First-principles data

## orthorhombic Mo1 Si2 V3 in Cmmm, orthorhombic
PBEsol results
Debye characteristic temperature from elastic data: 480.9 K

## monoclinic Al4 Au1 Mg1 in C2/m, monoclinic
PBEsol results
Debye characteristic temperature from elastic data: 249.0 K

## Ir2AuZn4 in Cmmm
PBEsol results
Debye characteristic temperature from elastic data: 300.1 K

## orthorhombic ordered Hf<sub>0.5</sub>Ti<sub>0.5</sub>Mo<sub>3</sub> in Cmmm, orthorhombic
PBEsol results
Debye characteristic temperature from elastic data: 367.0 K

## tetragonal Ta1 Zr1 in P4/nmm, tetragonal
HSE03 results
Debye characteristic temperature from elastic data: 265.9 K

## rhombohedral Ag3 F3 O3 W1 in R3, rhombohedral
HSE06 results
Debye characteristic temperature from elastic data: 149.6 K

## hexagonal Cs1 O2 Sc1 in P6<sub>3</sub>/mmc, hexagonal
PBEsol results
Debye characteristic temperature from elastic data: 413.7 K

## orthorhombic ordered In<sub>0.5</sub>Al<sub>0.5</sub>P<sub>0.75</sub>Sb<sub>0.25</sub> in Pmm2, orthorhombic
PET-OMat-S+D3(BJ) (machine-learned potential) results
Debye characteristic temperature from elastic data: 304.4 K

## orthorhombic Co1 Ni1 Re4 Sn6 in Immm, orthorhombic
SevenNet-0 (machine-learned potential) results
Debye characteristic temperature from elastic data: 166.5 K

## FeNiAs in P-62m
PBEsol results
remark: not the ground state
Debye characteristic temperature from elastic data: 395.7 K

## tetragonal B2 P1 Sb1 in I-42d, tetragonal
PBEsol results
Debye characteristic temperature from elastic data: 652.8 K

## tetragonal ordered Cd<sub>0.6</sub>Zn<sub>0.4</sub>Te in I-4m2, tetragonal
PBEsol results
Debye characteristic temperature from elastic data: 181.3 K

## monoclinic ordered In<sub>0.25</sub>Al<sub>0.75</sub>As<sub>0.25</sub>Sb<sub>0.75</sub> in Cm, monoclinic
PET-OMat-S (machine-learned potential) results
Debye characteristic temperature from elastic data: 259.4 K

## VW2MoSi8 in Cmmm
PBEsol results
Debye characteristic temperature from elastic data: 659.0 K

## In5As4Sb in Imm2
PBEsol results
Debye characteristic temperature from elastic data: 227.5 K

## orthorhombic Al1 Nb1 O4 in Cmmm, orthorhombic
MACE-MPA-0 (machine-learned potential) results
Debye characteristic temperature from elastic data: 687.4 K

## rhombohedral Cd4 Te7 Zn3 in R3m, rhombohedral
PBEsol results
Debye characteristic temperature from elastic data: 181.4 K

## rhombohedral In6 Si5 in R-3c, rhombohedral
HSE06 results
Debye characteristic temperature from elastic data: 311.9 K

## orthorhombic ordered Ge<sub>0.7</sub>Sn<sub>0.3</sub> in Imm2, orthorhombic
PET-MAD-S 1.6 (machine-learned potential) results
Debye characteristic temperature from elastic data: 253.8 K

## hexagonal ordered Cs<sub>2</sub>NaAs<sub>0.5</sub>P<sub>0.5</sub> in P-6m2, hexagonal
PBEsol results
Debye characteristic temperature from elastic data: 131.6 K

## monoclinic Cl2 F4 K2 Ti1 in C2/m, monoclinic
SevenNet-0+D3(BJ) (machine-learned potential) results
Debye characteristic temperature from elastic data: 241.0 K

## Ba2SrO3 in Immm
BEEF-vdW results
Debye characteristic temperature from elastic data: 324.5 K

## tetragonal Hf1 O4 Si1 in I-4m2, tetragonal
PBEsol results
Debye characteristic temperature from elastic data: 307.1 K

## Zr2Ru3PdSi3 in Amm2
PBEsol results
Debye characteristic temperature from elastic data: 414.0 K